Calculated properties

DFT-r2SCAN run on HfN (Fm-3m), P at an interstitial site (P_i), ground-state configuration, P kicks out N and occupies its site, 1 N neighbours, host N off lattice sites finished: closest P-N contact = 1.70 Å, off-center displacement of P from the vacancy at the nearest ideal N site = 0.03 Å